| crystal | case | method | Al-O distance in the transition state (breaking bond) [Å] | magnitude of the transition state's imaginary frequency (rigid slab) [cm-1] | net Bader charge on the adsorbate in the transition state [e] | zero-point correction to the forward barrier [eV] |
|---|---|---|---|---|---|---|
| AlH2(acac)(ads) → AlH2(ads) + acac(ads) on Ru(0001) | acac: acetylacetonate | rev-vdW-DF2 | 2.43 | 135 | -0.15 | -0.12 |